We ran PBE on triclinic SiGe$_3$N$_4$O$_2$ in P1 (remark: doubtful: it includes the strain energy of another functional's geometry) and found that its excess enthalpy over a mechanical mixture of Cmc21 Si$_2$N$_2$O and Cmc21 Ge$_2$N$_2$O is 2.844 meV/atom.